compound & case & method & remark & QCC C_Q for Zn-67 [MHz] & EFG tensor asymmetry \\
\hline
amorphous InGaZnO4 of low density (5.24 g/cm³) & Zn atom (neighbours O at 1.89, 1.92, 2.05 and 2.08 Å; nearest metal In at 2.92 Å; 2.36 Å from the defect) at interstitial H (charge +1; as a hydroxyl; nearest metals Zn at 2.4 Å, In at 2.5 Å, In at 2.7 Å, In at 2.7 Å and Zn at 3.6 Å) & r2SCAN & such values missed their lab check; a learned potential made the glass & 21.4 & 0.85 \\